{"formula": "InAsO4 (indium arsenate)", "sg": "I41/a, no. 88", "xc": "PET-OMAD-S (machine-learned potential)", "elastic constant C44 [GPa]": 35.78, "ν_VRH": 0.350, "polycrystalline longitudinal elastic wave velocity vl [km/s]": 5.857, "polycrystalline transverse sound velocity [km/s]": 2.811, "elastic Debye temperature θD [K]": 422.5}
{"formula": "Al5P4Sb", "sg": "R3m", "xc": "PET-MAD-S 1.6 (machine-learned potential)", "elastic constant C44 [GPa]": 37.13, "ν_VRH": 0.266, "Vickers hardness HV from an empirical formula [GPa]": 6.079, "polycrystalline longitudinal elastic wave velocity vl [km/s]": 6.647, "polycrystalline transverse sound velocity [km/s]": 3.753, "elastic Debye temperature θD [K]": 442.8}
{"formula": "Zn5Se2Te3", "sg": "I-4m2, no. 119", "xc": "PET-OMAD-S (machine-learned potential)", "elastic constant C44 [GPa]": 34.15, "ν_VRH": 0.297, "polycrystalline longitudinal elastic wave velocity vl [km/s]": 3.961, "polycrystalline transverse sound velocity [km/s]": 2.130, "elastic Debye temperature θD [K]": 240.0}
{"formula": "HfTa2V3C6", "sg": "P4mm", "xc": "PET-MAD-S 1.6 (machine-learned potential)", "elastic constant C44 [GPa]": 103.1, "ν_VRH": 0.248, "polycrystalline longitudinal elastic wave velocity vl [km/s]": 6.601, "polycrystalline transverse sound velocity [km/s]": 3.821, "elastic Debye temperature θD [K]": 578.1}
{"formula": "BeZnSeTe", "sg": "P3m1", "xc": "PET-OMat-S (machine-learned potential)", "elastic constant C44 [GPa]": 25.36, "ν_VRH": 0.262, "polycrystalline longitudinal elastic wave velocity vl [km/s]": 4.382, "polycrystalline transverse sound velocity [km/s]": 2.489, "elastic Debye temperature θD [K]": 289.0}
{"formula": "Mg2CuAu4", "sg": "I4/mmm", "xc": "DFT-PBEsol", "elastic constant C44 [GPa]": 44.48, "ν_VRH": 0.357, "polycrystalline longitudinal elastic wave velocity vl [km/s]": 3.607, "polycrystalline transverse sound velocity [km/s]": 1.701, "elastic Debye temperature θD [K]": 220.0}
{"formula": "Nb3Ta2HfC6", "sg": "P4/mmm, no. 123", "xc": "PET-MAD-S 1.6 (machine-learned potential)", "elastic constant C44 [GPa]": 108.2, "ν_VRH": 0.240, "polycrystalline longitudinal elastic wave velocity vl [km/s]": 6.479, "polycrystalline transverse sound velocity [km/s]": 3.791, "elastic Debye temperature θD [K]": 556.3}
{"formula": "CuAgF6", "sg": "R-3, no. 148", "xc": "DFT-PBEsol", "elastic constant C44 [GPa]": 33.47, "largest on-site spin moment [Bohr magnetons]": 0.613, "ν_VRH": 0.149, "polycrystalline longitudinal elastic wave velocity vl [km/s]": 3.543, "polycrystalline transverse sound velocity [km/s]": 2.275, "elastic Debye temperature θD [K]": 313.0}
{"formula": "Pd2ZrLuSb2", "sg": "P-3m1, no. 164", "xc": "MACE-MPA-0 (machine-learned potential)", "elastic constant C44 [GPa]": 35.09, "ν_VRH": 0.342, "polycrystalline longitudinal elastic wave velocity vl [km/s]": 3.467, "polycrystalline transverse sound velocity [km/s]": 1.699, "elastic Debye temperature θD [K]": 207.0}
{"formula": "NiRhP", "sg": "F-43m, no. 216", "xc": "DFT-PBEsol", "elastic constant C44 [GPa]": 61.72, "intraband plasma frequency ωp (isotropic average) [eV]": 5.576, "directionally averaged resistivity–mean free path product [10⁻¹⁶ Ω m²]": 10.40, "ν_VRH": 0.367, "polycrystalline longitudinal elastic wave velocity vl [km/s]": 6.181, "polycrystalline transverse sound velocity [km/s]": 2.836}
{"formula": "Zn2K2AsSb", "sg": "P-6m2, no. 187", "xc": "DFT-PBEsol", "elastic constant C44 [GPa]": 13.00, "ν_VRH": 0.231, "polycrystalline longitudinal elastic wave velocity vl [km/s]": 3.784, "polycrystalline transverse sound velocity [km/s]": 2.237, "elastic Debye temperature θD [K]": 241.9}
{"formula": "GaAlNa2S4", "sg": "I-4, no. 82", "xc": "DFT-PBEsol", "elastic constant C44 [GPa]": 21.84, "G_VRH [GPa]": 11.42, "VRH Young's modulus [GPa]": 30.98, "ν_VRH": 0.356, "polycrystalline longitudinal elastic wave velocity vl [km/s]": 4.507, "polycrystalline transverse sound velocity [km/s]": 2.131}
{"formula": "CuPd5As", "sg": "P4/mmm", "xc": "SevenNet-0 (machine-learned potential)", "elastic constant C44 [GPa]": 53.03, "ν_VRH": 0.376, "polycrystalline longitudinal elastic wave velocity vl [km/s]": 4.474, "polycrystalline transverse sound velocity [km/s]": 1.995, "elastic Debye temperature θD [K]": 267.6}
{"formula": "ZnCdMg2Se4", "sg": "P-4m2, no. 115", "xc": "PET-OMat-S+D3(BJ) (machine-learned potential)", "elastic constant C44 [GPa]": 23.16, "ν_VRH": 0.354, "polycrystalline longitudinal elastic wave velocity vl [km/s]": 4.136, "polycrystalline transverse sound velocity [km/s]": 1.966, "elastic Debye temperature θD [K]": 223.1}
{"formula": "Al3ZnCa2", "sg": "R-3m, no. 166", "xc": "MACE-MPA-0 (machine-learned potential)", "elastic constant C44 [GPa]": 35.29, "ν_VRH": 0.214, "polycrystalline longitudinal elastic wave velocity vl [km/s]": 5.962, "polycrystalline transverse sound velocity [km/s]": 3.596, "elastic Debye temperature θD [K]": 430.2}
{"formula": "Co2Ga2Ge", "sg": "P-3m1", "xc": "SevenNet-0 (machine-learned potential)", "elastic constant C44 [GPa]": 34.25, "ν_VRH": 0.376, "polycrystalline longitudinal elastic wave velocity vl [km/s]": 4.811, "polycrystalline transverse sound velocity [km/s]": 2.142, "elastic Debye temperature θD [K]": 300.7}
{"formula": "Ba4N2FCl", "sg": "R-3m, no. 166", "xc": "PET-MAD-S 1.6 (machine-learned potential)", "elastic constant C44 [GPa]": 25.94, "ν_VRH": 0.268, "polycrystalline longitudinal elastic wave velocity vl [km/s]": 3.896, "polycrystalline transverse sound velocity [km/s]": 2.193, "elastic Debye temperature θD [K]": 246.9}
{"formula": "AlCa2Sr", "sg": "P4mm, no. 99", "xc": "PET-OMAD-S (machine-learned potential)", "elastic constant C44 [GPa]": 18.29, "ν_VRH": 0.261, "polycrystalline longitudinal elastic wave velocity vl [km/s]": 4.013, "polycrystalline transverse sound velocity [km/s]": 2.283, "elastic Debye temperature θD [K]": 230.9}
{"formula": "Ta2CSn", "sg": "R-3m, no. 166", "xc": "MACE-MPA-0 (machine-learned potential)", "elastic constant C44 [GPa]": 65.07, "ν_VRH": 0.308, "polycrystalline longitudinal elastic wave velocity vl [km/s]": 4.804, "polycrystalline transverse sound velocity [km/s]": 2.530, "elastic Debye temperature θD [K]": 332.5}
{"formula": "TiTaSi2P2", "sg": "P4mm, no. 99", "xc": "PET-OMAD-S (machine-learned potential)", "elastic constant C44 [GPa]": 91.97, "ν_VRH": 0.221, "polycrystalline longitudinal elastic wave velocity vl [km/s]": 6.759, "polycrystalline transverse sound velocity [km/s]": 4.047, "elastic Debye temperature θD [K]": 545.9}
{"formula": "delafossite silver aluminate", "sg": "R-3m, no. 166", "case": "at 6 GPa", "xc": "PET-OMAD-S (machine-learned potential)", "elastic constant C44 [GPa]": 15.32, "ν_VRH": 0.354}
{"formula": "ZnCd4S4Se", "sg": "R3m, no. 160", "xc": "PET-MAD-S 1.6 (machine-learned potential)", "elastic constant C44 [GPa]": 14.39, "ν_VRH": 0.370, "polycrystalline longitudinal elastic wave velocity vl [km/s]": 4.139, "polycrystalline transverse sound velocity [km/s]": 1.881, "elastic Debye temperature θD [K]": 216.4}
{"formula": "LaScO3 (lanthanum scandate)", "sg": "P-6m2, no. 187", "xc": "PET-MAD-S 1.6 (machine-learned potential)", "elastic constant C44 [GPa]": 23.33, "ν_VRH": 0.346, "polycrystalline longitudinal elastic wave velocity vl [km/s]": 6.359, "polycrystalline transverse sound velocity [km/s]": 3.086, "elastic Debye temperature θD [K]": 390.0}
{"formula": "RuTaAs", "sg": "F-43m, no. 216", "xc": "DFT-r2SCAN", "elastic constant C44 [GPa]": 85.17, "ν_VRH": 0.343, "polycrystalline longitudinal elastic wave velocity vl [km/s]": 5.183, "polycrystalline transverse sound velocity [km/s]": 2.533, "elastic Debye temperature θD [K]": 326.4}